{"compound": "triclinic Y2CP", "space_group": "P1, #1", "method": "r2SCAN", "average Bader volume of Y [Å³]": 15.4, "average Bader volume of C [Å³]": 14.8, "average Bader volume of P [Å³]": 30.2}
{"compound": "YScGeSe", "space_group": "R3m", "method": "r2SCAN", "average Bader volume of Y [Å³]": 15.8, "average Bader volume of Sc [Å³]": 11.8, "average Bader volume of Ge [Å³]": 32.5, "average Bader volume of Se [Å³]": 31.9}
{"compound": "monoclinic Sr4Pd2Ag5", "space_group": "P2/m, #10", "method": "r2SCAN", "average Bader volume of Sr [Å³]": 20.1, "average Bader volume of Pd [Å³]": 27.5, "average Bader volume of Ag [Å³]": 29.8}
{"compound": "monoclinic PtAu2Ga2Sn2", "space_group": "C2/m, #12", "method": "r2SCAN", "average Bader volume of Pt [Å³]": 22.6, "average Bader volume of Au [Å³]": 23.3, "average Bader volume of Ga [Å³]": 16.6, "average Bader volume of Sn [Å³]": 20.3}
{"compound": "cubic potassium hexachlororhenate(IV)", "method": "r2SCAN+rVV10", "average Bader volume of K [Å³]": 21.4, "average Bader volume of Re [Å³]": 13.1, "average Bader volume of Cl [Å³]": 29.0}
{"compound": "MnRu2Ir5", "space_group": "I4/mmm", "method": "r2SCAN", "average Bader volume of Mn [Å³]": 9.1, "average Bader volume of Ru [Å³]": 12.6, "average Bader volume of Ir [Å³]": 15.4}
{"compound": "ferroaxinite (Ca2FeAl2HSi4BO16)", "method": "r2SCAN+U", "average Bader volume of Ca [Å³]": 12.2, "average Bader volume of Fe [Å³]": 10.7, "average Bader volume of Al [Å³]": 3.2, "average Bader volume of H [Å³]": 1.7, "average Bader volume of Si [Å³]": 2.8, "average Bader volume of B [Å³]": 1.2}
{"compound": "monoclinic RbPuGeSe3", "space_group": "P21/m, #11", "method": "r2SCAN+rVV10", "average Bader volume of Rb [Å³]": 28.3, "average Bader volume of Pu [Å³]": 21.5, "average Bader volume of Ge [Å³]": 19.8, "average Bader volume of Se [Å³]": 37.4}